La2AgSi3 (P-6m2, No. 187)
functional: r²SCAN
DOS near EF (about ±0.2 eV): 0.530 states/eV per atom
Drude ħω_p (rms average over x, y and z): 3.806 eV
free-carrier plasma energy in the ab plane: 4.496 eV
bare c-axis plasma frequency ωp,c: 1.742 eV
⟨ρλ⟩ (orientational average): 18.05 10⁻¹⁶ Ω m²
product of resistivity and electron mean free path in the ab plane: 13.45 10⁻¹⁶ Ω m²

SrEuIr4Ge4 (Cmmm)
functional: HISS
DOS near EF (about ±0.2 eV): 0.203 states/eV per atom
spin polarization P close to the Fermi level: 4.40 %
maximum spin magnetic moment on a single atom: 6.963 μB

CuAl5 (C2/m, No. 12)
functional: WC
DOS near EF (about ±0.2 eV): 0.372 states/eV per atom

Nb5In (P4/mmm, No. 123)
functional: r2SCAN+D3(BJ)-ATM
DOS near EF (about ±0.2 eV): 0.754 states/eV per atom

BaZnGa2Al (I-4m2, No. 119), under uniaxial strain of +2% in the [001] direction
functional: HSE06
DOS near EF (about ±0.2 eV): 0.262 states/eV per atom
strain energy Es: 1.910 meV atom⁻¹
σ_uniaxial (tensile > 0): 1.351 GPa

Pt2B (P63/mmc, No. 194)
functional: rMS-RPBEl
DOS near EF (about ±0.2 eV): 0.576 states/eV per atom

rhombohedral trinickel diselenide (R32, No. 155)
functional: N12
DOS near EF (about ±0.2 eV): 0.420 states/eV per atom

TiTaC (R3m)
functional: LDA (VWN)
DOS near EF (about ±0.2 eV): 0.692 states/eV per atom
mean carrier speed at the Fermi energy: 3.519 10⁵ m/s

HgSnSe2 (P4/mmm, No. 123)
functional: MGGAC
DOS near EF (about ±0.2 eV): 0.203 states/eV per atom
mean carrier speed at the Fermi energy: 8.728 10⁵ m/s

Sr2Au2ZnSi5 (Amm2, No. 38), under uniaxial strain of +1% in the [100] direction
functional: PBEsol
DOS near EF (about ±0.2 eV): 0.362 states/eV per atom
strain energy Es: 0.379 meV atom⁻¹
σ_uniaxial (tensile > 0): 0.688 GPa

Sr2SnPbSi (Pm, No. 6), under biaxial strain of +2.4% in the (010) plane, other dimensions fixed
functional: r2SCAN+SOC
DOS near EF (about ±0.2 eV): 0.394 states/eV per atom
strain energy Es: 10.07 meV atom⁻¹
average in-plane stress (tensile positive): 2.004 GPa

SnPtS2Te2 (P3m1), -1% biaxial strain in the (0001) plane
functional: LDA
DOS near EF (about ±0.2 eV): 0.257 states/eV per atom

Zr3WIn2C2 (P3m1, No. 156)
functional: r²SCAN
DOS near EF (about ±0.2 eV): 0.330 states/eV per atom

Ca2Ir2GaSi (P4mm, No. 99)
functional: HSE06
DOS near EF (about ±0.2 eV): 0.369 states/eV per atom

CuIn2 (P4/nmm, No. 129), lattice parameters set to AuIn2 values
functional: mBEEF
DOS near EF (about ±0.2 eV): 0.408 states/eV per atom

MgRuGa (Cmcm)
functional: optB88-vdW
DOS near EF (about ±0.2 eV): 0.443 states/eV per atom

Ti3S2Se4 (P3m1, No. 156), +1% (0001) biaxial strain
functional: r²SCAN
DOS near EF (about ±0.2 eV): 0.187 states/eV per atom

TiTaAl6 (C2/m)
functional: HSE06
DOS near EF (about ±0.2 eV): 0.253 states/eV per atom

omega-titanium, under uniaxial strain of -2.4% in the [1-100] direction
functional: SG4
remark: doubtful: the average over energy may be far from the value at the Fermi level itself, and can even change the other way
DOS near EF (about ±0.2 eV): 0.964 states/eV per atom

HgNi (Pm-3m, No. 221), -0.75% (001) biaxial strain
functional: TPSS
DOS near EF (about ±0.2 eV): 0.604 states/eV per atom
mean carrier speed at the Fermi energy: 5.518 10⁵ m/s

HfPdGa2 (P4/mmm, No. 123)
functional: PBEsol
DOS near EF (about ±0.2 eV): 0.420 states/eV per atom
mean carrier speed at the Fermi energy: 6.640 10⁵ m/s
modulus of rigidity (Hill average): 58.11 GPa
Hill-averaged Young's modulus: 153.2 GPa
second-order elastic constant C11: 199.3 GPa
second-order elastic constant C12: 123.5 GPa

InTiZnGa (Pmmm)
functional: r2SCAN+D3(BJ)-ATM
DOS near EF (about ±0.2 eV): 0.282 states/eV per atom
mean carrier speed at the Fermi energy: 6.826 10⁵ m/s

WCo2 (Fd-3m, No. 227), lattice parameters set to TaCo2 values
functional: LDA
DOS near EF (about ±0.2 eV): 1.699 states/eV per atom
spin polarization P close to the Fermi level: -5.87 %
maximum spin magnetic moment on a single atom: 0.123 μB

HgBiP (P3m1, No. 156), lattice parameters set to HgSbP values
functional: vdW-DF3-opt2
DOS near EF (about ±0.2 eV): 0.329 states/eV per atom
mean carrier speed at the Fermi energy: 9.163 10⁵ m/s